formula  system  functional  remark  result
Cl transfer to the surface (SiH₂Cl₂* → SiH₂Cl* + Cl*) on the Si-terminated NiSi₂(111) slab with a preadsorbed Ni layer of 15.6 atoms nm⁻²  A = 1.15 nm²  rev-vdW-DF2  this method missed its lab check on clean surfaces' barriers  reverse Ea relative to isolated adsorbed products 0.36 eV; saddle-point energy with respect to the gaseous reactant -1.61 eV
dissociation of adsorbed H₂ into 2 adsorbed H on Si-terminated tetragonal WSi₂(112) precovered with O at 12.1 atoms/nm²  A = 1.24 nm²  optB88-vdW//rev-vdW-DF2  the same calculation in rev-vdW-DF2 missed its lab check on clean surfaces' barriers; the surface itself rearranges; the layer rearranges into a higher form than its reference, and a lower one may exist; the barrier may be too high, as the path starts above the reactants' lowest state; may include a further rebuilding of the surface; the products may have a lower form, or attract  reverse Ea relative to isolated adsorbed products 0.92 eV
*HCOOH → *CHOH + *O on C₂H₅*-precovered Ru(101̄5), 5.9 C₂H₅* nm⁻²  A = 1.35 nm²  r2SCAN+rVV10//rev-vdW-DF2  the same calculation in rev-vdW-DF2 missed its lab check on clean surfaces' barriers; the layer rearranges into a higher form than its reference, and a lower one may exist; the layer rearranges into a lower form than its reference; the layer has a lower arrangement that the search missed; the search may have missed a lower arrangement of the layer  reverse Ea relative to isolated adsorbed products 1.64 eV
loss of one H atom from adsorbed Si₂H₆ to the Mo(110) surface, leaving SiH₃SiH₂* and H*, at a fluorine precoverage of 7.1 atoms per nm²  A = 1.12 nm²  rev-vdW-DF2  this method missed its lab check on clean surfaces' barriers; the layer rearranges into a higher form than its reference, and a lower one may exist; an adsorbate has partly split  reverse Ea relative to isolated adsorbed products 0.21 eV
surface reaction SiH₃Cl* → SiH₂Cl* + H* over PtSi(011), Si-terminated, axes b < a < c, with a preadsorbed Cl density of 6.3 per nm²  A = 1.58 nm²  r2SCAN+rVV10//rev-vdW-DF2  the same calculation in rev-vdW-DF2 missed its lab check on clean surfaces' barriers; the surface itself rearranges  reverse Ea relative to isolated adsorbed products 0.79 eV
Si₃H₈* → SiH₃SiH₂SiH₂* + H* over Si-terminated NbSi₂(101̄2) in the presence of 7.8 CH₃ per nm²  A = 1.53 nm²  r2SCAN+rVV10//rev-vdW-DF2  the same calculation in rev-vdW-DF2 missed its lab check on clean surfaces' barriers; the surface itself rearranges; an adsorbed state may be short-lived; may include a further rebuilding of the surface; getting through the layer probably has a higher barrier; the top lies below the separated reactants or products  reverse Ea relative to isolated adsorbed products 0.30 eV
the reaction H2O* + O* → 2 OH* on Si-terminated Mo3Si(110) precovered with 11.8 O per nm²  1.35 nm² cell  optB88-vdW//rev-vdW-DF2  the same calculation in rev-vdW-DF2 missed its lab check on clean surfaces' barriers; the surface itself rearranges; the layer has a lower arrangement that the search missed; the layer rearranges into a higher form than its reference, and a lower one may exist; the top lies below the separated reactants or products  reverse Ea relative to isolated adsorbed products 1.21 eV
loss of one H atom from adsorbed H₂O to the Ir(211) surface, leaving OH* and H*, at a fluorine precoverage of 14.6 atoms per nm²  A = 1.09 nm²  rev-vdW-DF2  this method missed its lab check on clean surfaces' barriers; the layer rearranges into a lower form than its reference; the layer rearranges into a higher form than its reference, and a lower one may exist; the layer has a lower arrangement that the search missed; the barrier may be too high, as the path starts above the reactants' lowest state  reverse Ea relative to isolated adsorbed products 0.78 eV
the reaction CH3CHCH2* → CH2CHCH2* + H* on Si-terminated IrSi(011) (axes b < a < c) precovered with 5.1 Cl per nm²  1.57 nm² cell  RPBE//rev-vdW-DF2  the layer rearranges into a higher form than its reference, and a lower one may exist  reverse Ea relative to isolated adsorbed products 0.50 eV; ΔETS relative to the clean surface (gas-phase reference for both) 1.06 eV
surface reaction Si₂H₆(ads) → SiH₃SiH₂(ads) + H(ads) on Co/Si-terminated CoSi(100) initially covered with CH₂CHCH₂ at 3.4 per nm²  A = 1.17 nm²  optB88-vdW//rev-vdW-DF2  the same calculation in rev-vdW-DF2 missed its lab check on clean surfaces' barriers; the layer rearranges into a higher form than its reference, and a lower one may exist  reverse Ea relative to isolated adsorbed products 0.04 eV; saddle-point energy with respect to the gaseous reactant -1.38 eV; ΔETS relative to the clean surface (gas-phase reference for both) 0.45 eV
Cl transfer to the surface (SiH₂Cl₂* → SiH₂Cl* + Cl*) on the Si-terminated TaSi₂(101̄2) slab with a preadsorbed Br layer of 7.9 atoms nm⁻²  A = 1.53 nm²  optB88-vdW//rev-vdW-DF2  the same calculation in rev-vdW-DF2 missed its lab check on clean surfaces' barriers; the surface itself rearranges; the layer rearranges into a lower form than its reference; the layer rearranges into a higher form than its reference, and a lower one may exist; an adsorbed state may be short-lived; the layer has a lower arrangement that the search missed; may include a further rebuilding of the surface; only an estimate, as no saddle converged  reverse Ea relative to isolated adsorbed products 1.80 eV
the reaction Al(CH3)3* → Al(CH3)2* + CH3* on Al-terminated Al3Ti(110) precovered with 15.0 F per nm²  1.4 nm² cell  RPBE//rev-vdW-DF2  the surface itself rearranges; the layer rearranges into a lower form than its reference; the layer has a lower arrangement that the search missed; the saddle has no imaginary mode on a rigid slab; may include a further rebuilding of the surface; the saddle is mainly another motion than the bond's breaking  reverse Ea relative to isolated adsorbed products 2.40 eV